With Boltzmann equation in PET-MAD, on a structure that the potential relaxed and DFT didn't, we obtain for hexagonal Ba₃BN₃ (#176) (temperature: 300) a coherence fraction κ_C/κ_L at 300 K (MLIP, BTE) of 23.64 %, a four-phonon scattering fraction for heat-carrying phonons at 300 K (BTE, MLIP) of 15.9 %, a mean free path above which phonons carry half of the heat at 300 K (Boltzmann transport, machine-learned potential) of 3.9 nm, an a-axis lattice thermal conductivity at 300 K (BTE, machine-learned potential) of 0.87 W m⁻¹ K⁻¹, a lattice contribution to the thermal conductivity along b at 300 K (Boltzmann transport, ML interatomic potential) of 0.87 W m⁻¹ K⁻¹ and a lattice contribution to the c-axis thermal conductivity at 300 K from Boltzmann transport theory with a machine learning potential (MLP) of 1.48 W m⁻¹ K⁻¹.
With Boltzmann equation in PET-MAD, on a structure that the potential relaxed and DFT didn't, we obtain for monoclinic MgTi(PO₄)₂ (#12) (temperature: 300, grain: 20) a coherence fraction κ_C/κ_L at 300 K (MLIP, BTE) of 13.13 %, a four-phonon scattering fraction for heat-carrying phonons at 300 K (BTE, MLIP) of 11.8 %, a mean free path above which phonons carry half of the heat at 300 K (Boltzmann transport, machine-learned potential) of 9.4 nm, an a-axis lattice thermal conductivity at 300 K (BTE, machine-learned potential) of 4.20 W m⁻¹ K⁻¹, a lattice contribution to the thermal conductivity along b at 300 K (Boltzmann transport, ML interatomic potential) of 4.79 W m⁻¹ K⁻¹ and a lattice contribution to the c-axis thermal conductivity at 300 K from Boltzmann transport theory with a machine learning potential (MLP) of 2.80 W m⁻¹ K⁻¹.